Compound  Symmetry  System  Functional  Remark  Energy of formation [eV/atom]  observed
LaCoIn2Bi  P4/mmm  -  DFT-PBEsol  -  -0.4  -
CrFeCoRu  I-4m2  1 + 1 superlattice  RPA@PBEsol  doubtful: it includes the strain energy of another functional's geometry  0.1  -
HfTiCo2B6  Amm2  1 + 1 superlattice  vdW-DF2  -  -0.5  -
FeCoRuGe  F-43m  1 + 1 superlattice  TM  doubtful: it includes the strain energy of another functional's geometry  -0.2  -
WPtPd  Imm2  -  MS-B86bl  doubtful: it includes the strain energy of another functional's geometry  -0.3  -
Ti3Hf  P63/mmc  -  DFT-r2SCAN  -  0.0  -
Mg2Cd4S4TeSe  Cm  -  WC  doubtful: it includes the strain energy of another functional's geometry  -0.8  -
ScCu2Ag2Sn  Imm2  1 + 1 superlattice  DFT-r2SCAN  -  -0.1  -
Hf4S2Se5Te  P3m1  -  rev-vdW-DF2  -  -1.4  -
In2Te  C2/m  -  DFT-PBEsol  -  -0.2  In2Te (orthorhombic, Pnnm): formation enthalpy -79.9 kJ/mol (298 K)
BaAg2ZnGe  Imm2  -  DFT-r2SCAN  -  -0.3  -
LaSc3P4  Cmmm  -  DFT-HSE06  doubtful: it includes the strain energy of another functional's geometry  -1.6  -
Ag2AlGaS4  P2221  2 + 2 superlattice  SCAN  doubtful: it includes the strain energy of another functional's geometry  -0.8  -
CoAgCu4  C2/m  2 + 2 superlattice  DFT-PBEsol  -  0.2  -
Ca2Mg4Se3S3  P2/c  2 + 2 superlattice  DFT-PBEsol  -  -1.6  -
MnFe2Ge  P4/mmm  -  RPA@PBEsol  doubtful: it includes the strain energy of another functional's geometry  -0.1  -